{"formula": "AlC2Nb4Zn", "sg": "P-6m2", "case": "substitutional W impurity at the Nb site (site 1 of 2), 1 in 16", "xc": "r2SCAN", "substitution energy E_sub [eV]": 1.12}
{"formula": "Pt2Sn3", "sg": "P6_3/mmc", "case": "substitutional Rh impurity at the Pt site, 25% Rh", "xc": "rev-vdW-DF2", "density of states within about 0.4 eV of the Fermi energy [states/eV per atom]": 0.349}
{"formula": "(10-10)-oriented GeMn surface", "sg": "P6/mmm", "case": "15.9 Å film", "xc": "HISS", "magnetic moment [μ_B/atom]": 1.83}
{"formula": "CaMnF6", "sg": "P312", "xc": "r2SCAN+rVV10", "highest spin moment of any atom [μB]": 2.565}
{"formula": "HfGeO4", "sg": "P4/nbm", "xc": "r2SCAN", "reflectance at 589 nm [%]": 12.93, "real part of the complex refractive index at 589 nm": 2.123, "absorption index k at 589 nm": 0.000, "onset energy of strong light absorption (abs. coeff. 10/μm) [eV]": 4.778}
{"formula": "SrPdSb", "sg": "P63/mmc", "case": "Pb substituting for Sb, 1 in 8", "xc": "BEEF-vdW", "density of states within about 0.4 eV of the Fermi energy [states/eV per atom]": 0.714}
{"formula": "(10-10)-oriented MgYZn surface", "sg": "P-62m", "case": "19.3 Å film", "xc": "r2SCAN", "density of states within about 0.2 eV of the Fermi energy [states/eV per atom]": 0.830}
{"formula": "corundum-type V2O3", "sg": "R-3c", "xc": "PBEsol+DMFT", "max. long-lived d moment (PM state) [μB]": 1.629, "maximum equal-time d-shell moment [μB]": 2.062}
{"formula": "BaHO2V", "sg": "P4/mmm", "case": "neutral Ba vacancy, 30-atom cell", "xc": "HISS", "net spin magnetic moment per cell [μB]": 10, "highest spin moment of any atom [μB]": 1.581}
{"formula": "F4Pd", "sg": "I4_1md", "case": "substitutional Ir impurity at the Pd site, 1 in 8", "xc": "PBEsol", "remark": "doubtful: two programs disagree under PBEsol", "substitution energy E_sub [eV]": -1.12}
{"formula": "Ir3Ni", "sg": "P4/mmm", "case": "neutral Ni vacancy, 32-atom cell", "xc": "r2SCAN", "average nearest-neighbor outward relaxation at the defect site [Å]": -0.022, "max. displacement of host atoms [Å]": 0.025}
{"formula": "Al3NiPtRh", "sg": "I4/mmm", "xc": "HSE06", "volume [Å³/atom]": 13.1}
{"formula": "(111)-oriented GaTi3 surface", "sg": "Pm-3m", "case": "9.2 Å film", "xc": "HISS", "work function φ [eV]": 4.32}
{"formula": "(010)-oriented As2Mo surface", "sg": "Cmc2_1", "case": "11.7 Å film", "xc": "HSE06", "work function φ [eV]": 4.85}
{"formula": "MoO8WZr", "sg": "P3m1", "xc": "r2SCAN+D3(BJ)", "remark": "doubtful: it relaxed to a cell whose proportions differ from the given one's by over 8%", "volume [Å³/atom]": 15.8}
{"formula": "ScHfTi2Sb2", "sg": "I4mm", "case": "(100) surface, 5.9 Å film", "xc": "r2SCAN+SOC", "work function φ [eV]": 3.83}
{"formula": "V2CuGa", "sg": "P21/m", "case": "(010) surface, 6.2 Å film", "xc": "r2SCAN+rVV10", "work function φ [eV]": 4.06}
{"formula": "Mg2Au3Bi", "sg": "P4/mmm", "xc": "PBEsol", "K_0 [GPa]": 91}
{"formula": "AuBiIn2Sn", "sg": "P3m1", "xc": "r2SCAN+SOC", "computed band gap [eV]": 0.00}
{"formula": "zircon-type CrEuO4", "xc": "SOGGA", "computed band gap [eV]": 0.00}
{"formula": "La3AuS6", "sg": "P-1", "case": "(110) surface, 3.6 Å film", "xc": "HSE06", "electron affinity χ [eV]": 3.96}
{"formula": "CaP2Zn2", "sg": "P-3m1", "case": "neutral Zn vacancy, 30-atom cell, from the pure elements", "xc": "LDA", "remark": "doubtful: it includes the strain energy of another functional's geometry", "formation energy [eV]": 2.39}
{"formula": "BaInMgSr", "sg": "F-43m", "case": "substitutional Ag impurity at the Mg site, 1 in 8", "xc": "r2SCAN", "remark": "doubtful", "substitution energy E_sub [eV]": -0.20}
{"formula": "Cd2O3Zn", "sg": "Imm2", "case": "substitutional Ga impurity at the Cd site, 1 in 10", "xc": "HSE06", "computed largest E_g near the Fermi energy [eV]": 1.181, "computed E_LUMO − E_HOMO [eV]": 0.000}